HSE run on α-Al2O3 (R-3c), interstitial W, charge +2, spin 1, about S6 symmetry, nucleus: Al with 6 O at 1.78 to 2.18 Å, 2.31 Å from the atom with the most spin, mean of 2 alike (remark: the isotropic part lacks core polarization) finished: isotropic component of the aluminum-27 hyperfine interaction = -22.1 MHz, ²⁷Al anisotropic hyperfine constant b (A∥ = a + 2b) = 0.43 MHz
r2SCAN on HSE06 geometries run on wurtzite AlN (P6_3mc), Vac_{Al}–Ga_{Al} complex, charge 0, spin 3/2, about Cs symmetry, nucleus: Al with 4 N at 1.86 to 1.89 Å, 1.86 Å from the atom with the most spin, mean of 2 alike, the higher in isotropic coupling's size of 2 such (remark: the isotropic part lacks core polarization) finished: isotropic component of the aluminum-27 hyperfine interaction = -8.64 MHz, ²⁷Al anisotropic hyperfine constant b (A∥ = a + 2b) = 0.33 MHz